reaction CH3OH* → CH3* + OH* on Ru(10-15) precovered with 1.2 dmpd per nm², 1.69 nm² cell, dmpd: 2,4-dimethylpentadienyl / optB88-vdW//rev-vdW-DF2 (remark: the same calculation in rev-vdW-DF2 missed its lab check on clean surfaces' barriers) / activation barrier from the adsorbed reactant 1.37 eV / reverse activation barrier from the separately adsorbed products 2.62 eV / energy of the transition state relative to the gas-phase reactant 0.38 eV
reaction Ru(acac)2(CO)2* → Ru(CH3C(O)CC(CH3)O)(acac)(CO)2* + H* on Al-terminated RuAl(100) precovered with 14.9 Al per nm², 1.61 nm² cell, acac: acetylacetonate / r2SCAN+rVV10//rev-vdW-DF2 (remark: the same calculation in rev-vdW-DF2 missed its lab check on clean surfaces' barriers; the program warned about an electronic state; an adsorbed state may be short-lived; the layer is metastable) / activation barrier from the adsorbed reactant 1.49 eV
AlCl2F(ads) → AlCl2(ads) + F(ads) on Al-terminated NiAl(100) / RPBE//rev-vdW-DF2 / activation barrier from the adsorbed reactant 0.41 eV / energy of the transition state relative to the gas-phase reactant -1.57 eV
the reaction Co(CH2CHCH2)(CO)3* → Co(CH2CHCH2)(CO)2* + CO* on Si-terminated CoSi2(111) precovered with 8.1 H per nm², 1.49 nm² cell / r2SCAN+rVV10//rev-vdW-DF2 (remark: the same calculation in rev-vdW-DF2 missed its lab check on clean surfaces' barriers; the layer has a lower arrangement that the search missed) / activation barrier from the adsorbed reactant 0.25 eV
the reaction SiH2Br* → SiHBr* + H* on Si-terminated Mo5Si3(110) / r2SCAN+rVV10//rev-vdW-DF2 (remark: the same calculation in rev-vdW-DF2 missed its lab check) / activation barrier from the adsorbed reactant 0.80 eV
SiCl4* dissociation to SiCl3* + Cl* on the (112) face of Si-terminated tetragonal MoSi2 carrying 8.1 CO per nm², lateral cell area: 1.24 nm² / optB88-vdW//rev-vdW-DF2 (remark: the same calculation in rev-vdW-DF2 missed its lab check on clean surfaces' barriers; the surface itself rearranges; the layer rearranges into a lower form than its reference; an adsorbed state may be short-lived; the layer has a lower arrangement that the search missed; counts from the reactant's rearranged layer; the top may be too high, as its layer is in a higher form than the reactant's; may include a further rebuilding of the surface) / activation barrier from the adsorbed reactant 1.10 eV
the reaction MoO2Cl2* → MoO2Cl* + Cl* on Si-terminated Mo3Si(110) precovered with 14.8 H per nm², 1.35 nm² cell / RPBE//rev-vdW-DF2 (remark: the layer rearranges into a higher form than its reference, and a lower one may exist; an adsorbed state may be short-lived) / activation barrier from the adsorbed reactant 0.31 eV
cleavage of adsorbed SiH2OC(CF3)(CHC(CF3)(O)) into surface-bound hexafluoroacetylacetonate and SiH2 on the (100) face of rhodium, hfac: hexafluoroacetylacetonate / r2SCAN+rVV10//rev-vdW-DF2 (remark: the same calculation in rev-vdW-DF2 missed its lab check; the saddle is mainly another motion than the bond's breaking; a reactant or product has no intact minimum; further bonds break past the saddle) / activation barrier from the adsorbed reactant 0.02 eV
AlH2(CH3)* → AlH2* + CH3* on Al-terminated Ni2Al3(10-11) / optB88-vdW//rev-vdW-DF2 (remark: the same calculation in rev-vdW-DF2 missed its lab check) / activation barrier from the adsorbed reactant 0.69 eV / energy of the transition state relative to the gas-phase reactant -1.60 eV
CH3CH2CH3(a) → CH3CHCH3(a) + H(a) on Ti5Si3(0001)-Si/Ti / RPBE//rev-vdW-DF2 (remark: the program warned about an electronic state; the reactant is unbound in this method, so this means little) / activation barrier from the adsorbed reactant 0.78 eV
the reaction IrCl(CO)3* → Ir(CO)3* + Cl* on Ir(111) precovered with 5.8 CO per nm², 1.03 nm² cell / rev-vdW-DF2 (remark: this method missed its lab check on clean surfaces' barriers; the layer rearranges into a higher form than its reference, and a lower one may exist) / activation barrier from the adsorbed reactant 0.23 eV / energy of the transition state relative to the gas-phase reactant -2.24 eV / energy of the transition state less that on the clean surface, both relative to the gas 0.95 eV
reaction CH3NCH* → CH3N* + CH* on Al-terminated D0₂₃-ZrAl3(110) / RPBE//rev-vdW-DF2 / activation barrier from the adsorbed reactant 1.26 eV
the reaction Sc(MeCp)3* → Sc(MeCp)2* + (MeCp)* on Al/Sc-terminated Al3Sc(111) precovered with 6.9 CH3 per nm², 2.03 nm² cell / RPBE//rev-vdW-DF2 (remark: only an estimate, as no saddle converged; the reactant is unbound in this method, so this means little) / activation barrier from the adsorbed reactant 2.98 eV
CH2* → CH* + H* (MnP-type RhSi(011), b < a < c, Si-terminated, precovered with 12.6 Si nm⁻²), lateral cell area: 1.58 nm² / RPBE//rev-vdW-DF2 (remark: the search may have missed a lower arrangement of the layer) / activation barrier from the adsorbed reactant 1.60 eV / reverse activation barrier from the separately adsorbed products 1.92 eV / energy of the transition state less that on the clean surface, both relative to the gas -0.58 eV
AlI3(ad) → AlI2(ad) + I(ad) on Al/Rh-terminated RhAl(110) precovered with 15.8 × 10¹⁴ Al atoms/cm², lateral cell area: 1.01 nm² / RPBE//rev-vdW-DF2 (remark: the surface itself rearranges) / activation barrier from the adsorbed reactant 0.12 eV / energy of the transition state relative to the gas-phase reactant -1.22 eV
reaction Hf(CH3O)(MeCp)2(NH3)* → Hf(CH3O)(MeCp)2(NH2)* + H* on Hf/N-terminated HfN(100) / optB88-vdW//rev-vdW-DF2 (remark: the same calculation in rev-vdW-DF2 missed its lab check) / activation barrier from the adsorbed reactant 0.51 eV
reaction IrCl(CO)3* → IrCl(CO)2* + CO* on Si-terminated IrSi(011) (axes b < a < c) precovered with 3.8 N(CH3)2 per nm², lateral cell area: 1.57 nm² / optB88-vdW//rev-vdW-DF2 (remark: the same calculation in rev-vdW-DF2 missed its lab check on clean surfaces' barriers; it may split as it lands; the saddle has no imaginary mode on a rigid slab; the top lies below the separated reactants or products) / activation barrier from the adsorbed reactant -0.01 eV
CH3CH2OH* dissociation to CH2CH2OH* + H* on CH2CHCHCH2/Mo(110) with 1.8 CH2CHCHCH2 species/nm², lateral cell area: 1.12 nm² / optB88-vdW//rev-vdW-DF2 (remark: the same calculation in rev-vdW-DF2 missed its lab check on clean surfaces' barriers; the layer has a lower arrangement that the search missed) / activation barrier from the adsorbed reactant 0.87 eV / reverse activation barrier from the separately adsorbed products 1.27 eV / energy of the transition state less that on the clean surface, both relative to the gas 0.22 eV
the reaction SiCl4* → SiCl3* + Cl* on Si-terminated TaSi2(10-12) precovered with 11.8 Si per nm², 1.53 nm² cell / r2SCAN+rVV10//rev-vdW-DF2 (remark: the same calculation in rev-vdW-DF2 missed its lab check on clean surfaces' barriers; DFT didn't follow the whole path) / activation barrier from the adsorbed reactant 0.67 eV / energy of the transition state relative to the gas-phase reactant 0.19 eV
the reaction SiH3N(CH3)2* → SiH2N(CH3)2* + H* on Si-terminated NiSi2(111) precovered with 7.8 CO per nm², 1.15 nm² cell / optB88-vdW//rev-vdW-DF2 (remark: the same calculation in rev-vdW-DF2 missed its lab check on clean surfaces' barriers; the surface itself rearranges; an adsorbed state may be short-lived; the layer has a lower arrangement that the search missed; the layer is metastable) / activation barrier from the adsorbed reactant 0.82 eV
the reaction Al(CH3CH(CH2)CH3)3* → Al(CH3CH(CH2)CH3)2* + CH3CH(CH2)CH3* on Al-terminated θ-CuAl2(001) precovered with 5.5 I per nm², 1.83 nm² cell / r2SCAN+rVV10//rev-vdW-DF2 (remark: the same calculation in rev-vdW-DF2 missed its lab check on clean surfaces' barriers; it may split as it lands; the surface itself rearranges; the layer rearranges into a higher form than its reference, and a lower one may exist; the search may have missed a lower arrangement of the layer; only an estimate, as no saddle converged) / activation barrier from the adsorbed reactant 0.97 eV
elementary reaction SiH2I2* → SiHI2* + H* on the Si-terminated (111) surface of C54-phase TiSi2 at a preadsorbed I coverage of 5.9 nm⁻², lateral cell area: 1.36 nm² / optB88-vdW//rev-vdW-DF2 (remark: the same calculation in rev-vdW-DF2 missed its lab check on clean surfaces' barriers; the layer has a lower arrangement that the search missed; the surface itself rearranges; only an estimate, as no saddle converged) / activation barrier from the adsorbed reactant 1.43 eV / energy of the transition state relative to the gas-phase reactant 0.77 eV
SiH3N(CH3)2* dissociation to SiH2N(CH3)2* and H* on the Ni/Si-terminated NiSi(111) surface at a preadsorbed PF3 coverage of 2.6 nm⁻², lateral cell area: 1.16 nm² / rev-vdW-DF2 (remark: this method missed its lab check on clean surfaces' barriers; the layer rearranges into a higher form than its reference, and a lower one may exist; an adsorbed state may be short-lived; the saddle has no imaginary mode on a rigid slab) / activation barrier from the adsorbed reactant 0.44 eV